With r2SCAN, we obtain for CaPdSn4 (Cmmm) an electronic density of states at the Fermi level N(E_F) of 0.37 per eV per atom.